TPSS predicts that Ge₅HfSi₄ (space group Cm, No. 8) (remark: doubtful: the gap is so narrow that the bands may be crossed or inverted) has a calculated minimum direct band gap of 0.465 eV.

DFT-PBEsol gives a free-standing 2D crystal of PtS₂Se₂Zr (uniaxial strain ε_xx = +3%, x ∥ shortest lattice vector) a calculated minimum direct band gap of 1.087 eV.

r2SCAN+D3(BJ) gives ordered InSe₀.₂₅S₀.₇₅ (space group P1, No. 1) a calculated minimum direct band gap of 1.921 eV.

HSEsol gives GeO₈SiZr₂ (space group I4̄, No. 82) a calculated minimum direct band gap of 6.175 eV.

HSE06@PBE predicts that Na₄S₄Sn (space group P4̄2₁c, No. 114) (under uniaxial strain of +2% in the [110] direction, other dimensions fixed) has a calculated minimum direct band gap of 3.033 eV.

mBJ predicts that AlGa₂InSb₄ (space group Pmm2, No. 25) (-2.4% isotropic strain within the (001) plane) has a calculated minimum direct band gap of 0.917 eV.

DFT-PBEsol gives NaSb₂Se₄Tl (space group C2/m, No. 12) ([001] axis strained uniaxially by +1%) (remark: doubtful: the gap is so narrow that the bands may be crossed or inverted) a calculated minimum direct band gap of 0.622 eV.

DFT (LDA) gives Cd₃PbS₃Se (space group P3m1, No. 156) a calculated minimum direct band gap of 0.933 eV.

DFT-r2SCAN gives O₆SnSr₂Zr (space group P4/mmm, No. 123) a calculated minimum direct band gap of 3.809 eV.

HSE06@PBE gives BN₂Na₃ (space group P2₁/c, No. 14) (-1.6% isotropic strain within the (100) plane) a calculated minimum direct band gap of 3.108 eV.

WC predicts that Se₄TaTl₃ (space group I4̄3m, No. 217) has a calculated minimum direct band gap of 2.151 eV.

DFT-HSE06 gives Ge₃Hf₃N₈ (space group P6̄, No. 174) ((0001) in-plane biaxial strain of +2%, no out-of-plane cell relaxation) a calculated minimum direct band gap of 2.768 eV.